First-principles data

compound; case; method; remark; result
antipolar o-Hf0.5Zr0.5O2 (Pbca) with Ti substituted at 12.5% of the cation sites; +2% biaxial strain relative to the polar phase's (111) plane, lowest-energy orientation for this phase, one Hf14Zr14Ti4O64 SQS cell; HSE06 on r²SCAN+rVV10 geometries; not checked against measurements; "HOMO offset relative to the polar Pca2_1 film, with levels aligned at the anions 0.02 eV; conduction band edge relative to that of the polar Pca21 film, with levels aligned at the anions -0.18 eV"
SiO2 (amorphous, surface OH: 4.1 nm⁻²); "band of the bend of OH bonded to Si (mixed with the Si-O stretch of OH bonded to Si; one mode per cell) at the reacting site after the step O-H* + (O)2Hf(NEtMe)2* → (O)3Hf(NEtMe)* + HNEtMe (earlier: Hf(NEtMe)4 binds at O-H and loses NEtMe as HNEtMe, then the grafted group loses NEtMe as HNEtMe to another O-H), 1.5 nm² surface cell"; PBEsol; "such values missed their lab check in r2SCAN+rVV10; one small patch, and a learned potential made the glass; the product may have lower forms"; harmonic vibrational frequency 902 cm⁻¹
a shorted capacitor of polar (Pca21) Hf0.5Zr0.5O2 (001) between Si-ended CoSi2(001) electrodes; 8 cation planes thick, ordered alloy, fluorite-type CoSi2 strained to fit the film, abrupt single-domain model, polarization counted from cubic fluorite, with 1/2 N added for each outermost cation at its top interface, polarized toward the top interface, planes counted from the interface that the polarization points away from; r²SCAN+rVV10; "not checked against measurements; the electrode is strained by up to 5.1%"; "out-of-plane polar cation–anion displacement δz in cation plane 2 0.27 angstrom; out-of-plane polar cation–anion displacement δz in cation plane 3 0.27 angstrom; out-of-plane polar cation–anion displacement δz in cation plane 4 0.27 angstrom; out-of-plane polar cation–anion displacement δz in cation plane 5 0.27 angstrom; out-of-plane polar cation–anion displacement δz in cation plane 6 0.27 angstrom; out-of-plane polar cation–anion displacement δz in cation plane 7 0.26 angstrom"
cluster of 5 Al atoms on Si(111) terminated by a single H on each top Si atom; minimum-energy configuration found, non-reacted with the surface; rev-vdW-DF2; "the same calculation in r2SCAN+rVV10 missed its lab check; the intact adatom is only metastable; a larger cell may hold a lower, longer shape; rests on an intact structure that is metastable against reacting with the surface; the heaped form may be barely stable, or a saddle"; Eb = [n E_adatom/slab − E_cluster/slab − (n − 1) E_slab]/n 0.98 eV